Simulation summary

WAl12 in Im-3, #204, Rh on the W site (RhW), 1 in 4; r2SCAN meta-GGA; unit-cell parameter a: 7.522 Å; average distance from the dopant site to its 12 nearest neighbors: 2.715 Å; volumetric strain based on volume per atom: -0.660 %
CaCuAs in P31m, #157, Cd on the Cu site (CdCu), 1 in 9; r2SCAN meta-GGA; unit-cell parameter a: 6.861 Å; cell length c: 4.287 Å; average distance from the dopant site to its 12 nearest neighbors: 3.076 Å; volumetric strain based on volume per atom: 3.151 %
Cd2Hg2ZnSe5 in I-4m2, #119, S on the Se site (SSe) (next to 2 Cd and 2 Zn), 10% S; HSE06 hybrid DFT; unit-cell parameter a: 4.261 Å; cell length c: 30.37 Å; average distance from the dopant site to its 4 nearest neighbors: 2.488 Å; volumetric strain based on volume per atom: -1.366 %
UCu2As2 in P-3m1, #164; DFT (PBEsol); unit-cell parameter a: 4.002 Å; cell length c: 6.471 Å; theoretical density: 9.530 g/cm3; average nearest-neighbor distance ⟨d_NN⟩: 2.496 Å; closest atom–atom distance: 2.408 Å
Cu3AsS4 in I-42m; r2SCAN meta-GGA; unit-cell parameter a: 5.259 Å; cell length c: 10.48 Å; vs experiment: a = 5.289, c = 10.44 Å (luzonite)
Au3Cu in Pm-3m, Mn substituting for Cu, 25% Mn; r2SCAN meta-GGA; unit-cell parameter a: 4.028 Å; average distance from the dopant site to its 12 nearest neighbors: 2.857 Å; volumetric strain based on volume per atom: 1.381 %
Ag5Al in Pmmn, #59; r2SCAN meta-GGA (remark: doubtful: the k-mesh, or the interpolation on it, may be too coarse); unit-cell parameter a: 3.915 Å; length of lattice vector b: 8.904 Å; cell length c: 5.812 Å
Cu2InGaO4 in P-3m1, #164; r2SCAN meta-GGA; unit-cell parameter a: 3.138 Å; cell length c: 11.59 Å
TaCu5, (101) slab, about 10 Å thick ({301} on the underlying tetragonal axes); DFT (PBEsol); unit-cell parameter a: 2.707 Å; length of lattice vector b: 10.53 Å; average nearest-neighbor distance ⟨d_NN⟩: 2.487 Å; thickness excluding van der Waals radii: 9.319 Å
SnSiGe2 in Pmm2; r2SCAN meta-GGA; unit-cell parameter a: 4.120 Å; length of lattice vector b: 8.262 Å; cell length c: 11.68 Å
Sn3S3Se2Te in P1; r²SCAN+D3(BJ); unit-cell parameter a: 3.800 Å; length of lattice vector b: 6.201 Å; cell length c: 10.02 Å
L12 MnNi3 in Pm-3m, #221, Cd on the Mn site (CdMn), 1 in 8; r2SCAN meta-GGA; unit-cell parameter a: 3.566 Å; average distance from the dopant site to its 12 nearest neighbors: 2.575 Å; volumetric strain based on volume per atom: 1.527 %
V7Ni6 in R-3m, #166, Nb on the vanadium site (Nb_V) (6-fold site), 1 in 28; r2SCAN meta-GGA; unit-cell parameter a: 4.655 Å; cell length c: 24.96 Å; average distance from the dopant site to its 6 nearest neighbors: 2.446 Å; volumetric strain based on volume per atom: 0.916 %
Mg4Zn4S7Se in Pm, #6; r2SCAN meta-GGA; unit-cell parameter a: 6.816 Å; length of lattice vector b: 3.929 Å; cell length c: 12.85 Å
In5Al3Sb8 in Amm2, Se substituting for Sb (site 4 of 6), 1 in 16; r2SCAN meta-GGA; unit-cell parameter a: 4.532 Å; length of lattice vector b: 9.081 Å; cell length c: 25.51 Å; average distance from the dopant site to its 4 nearest neighbors: 2.701 Å; volumetric strain based on volume per atom: -0.297 %
CoPtNi2Al4 in P4mm, #99; r2SCAN meta-GGA; unit-cell parameter a: 2.893 Å; cell length c: 11.79 Å; theoretical density: 8.064 g/cm3; average nearest-neighbor distance ⟨d_NN⟩: 2.497 Å; closest atom–atom distance: 2.453 Å